DFT results

| crystal | symmetry | case | method | remark | computed band gap E$_g$ [eV] | experiment |
|---|---|---|---|---|---|---|
| LiNdTiO4 | P4/nmm | - | HSE | 4f levels left out | 4.11 | - |
| monoclinic Cd$_2$Mn$_3$O$_8$ | C2/m | - | PBE+U | - | 1.16 | - |
| monoclinic Cl$_2$NbS$_2$ | C2/m | - | HSE06+D3 | - | 2.40 | band gap 1.89 eV (single crystal, 298 K, indirect, optical absorption) |
| CsTmCdTe3 | Cmcm | - | r²SCAN | 4f levels left out | 1.94 | band gap 2.01 eV (orthorhombic) |
| BiCuHgOSe2 | P2_1/m | - | HSE | - | 0.42 | - |
| monoclinic Li$_2$O$_3$Tc | C2/m | - | r²SCAN | - | 0.80 | - |
| cubic F$_6$Rb$_3$Sc | Fm-3m | - | PBE0 | - | 8.95 | - |
| tetragonal AsKMn | P4/nmm | - | GGA-PBE | - | 0.52 | - |
| rhombohedral KO$_3$Ru | R-3 | - | r²SCAN+rVV10 | - | 0.90 | - |
| tetragonal AcNbO$_4$ | I4$_1$/amd | - | HSE | - | 5.95 | - |
| rhombohedral CdCl$_3$K | R-3 | - | HSE | - | 5.31 | - |
| TbAuGe | P63mc | - | GGA-PBE | 4f levels left out | 0.00 | - |
| ordered Rb<sub>0.5</sub>K<sub>0.5</sub>Cl | #166 | - | r²SCAN+rVV10 | - | 5.64 | - |
| TlAuS2 | P4/mbm | - | HSE | - | 0.58 | - |
| orthorhombic O$_2$PtRb$_2$ | Immm | - | HSE | - | 3.16 | - |
| orthorhombic B$_4$Ir$_5$La$_2$ | Fmmm | - | GGA-PBE | - | 0.00 | - |
| hexagonal O$_3$Os | P6/mmm | - | r²SCAN | - | 0.00 | - |
| DyCu2Si2 | I4/mmm, no. 139 | - | r²SCAN | 4f levels left out | 0.00 | - |
| orthorhombic AuBGaNb$_5$ | Fmmm | - | GGA-PBE | - | 0.00 | - |
| tetragonal CuRu$_2$Zr$_6$ | I4/mcm | spin-unpolarized | r²SCAN | - | 0.00 | - |
| trigonal CaCdP$_2$Sr | P3m1 | - | r²SCANh | - | 1.70 | - |
| tetragonal F$_4$NiTl$_2$ | I4/mmm | - | HSE | - | 4.43 | - |
| MnWO4 | P2/c | - | r²SCAN+U | - | 2.43 | - |
| Mg2SCl2 | P-3m1 | - | HSE | - | 5.13 | - |